Calculated properties

At the r²SCAN+rVV10 level, OsO2F in C2/c shows a formation energy from the elements of -1.28 eV per atom.